First-principles data

crystal, symmetry, case, functional, remark, calculated minimum direct band gap [eV], expt.
Sr₂HfSnO₆, I4/m, "(001) biaxial strain, ε = -1.5%", PBE, -, 4.454, -
ordered In₀.₇₅Ga₀.₂₅Se, P3m1, -, GW (G0W0@PBE), -, 0.851, -
BaHgOSe, Pm, -, PBE, doubtful: the gap is so narrow that the bands may be crossed or inverted, 0.024, -
AlBN₂, Amm2, under 2 GPa pressure, r2SCAN0, -, 5.412, -
GaBP₂, R3m, -, HSE06@PBE, -, 2.103, -
mercury(II) bromide, P4₂/nmc, "(001) biaxial strain, ε = -3%", HSE06@PBE, -, 2.449, "unstrained HgBr2 (Cmc21): band gap 3.5 eV (end member of Hg(Br,I)2 series)"
SnGe₂SiO₈, C2, "(100) biaxial strain, ε = +3%", PBE+D3(BJ), -, 3.005, -
ordered Sn₀.₅Si₀.₅O₂, C2, -, rSCAN, -, 3.575, -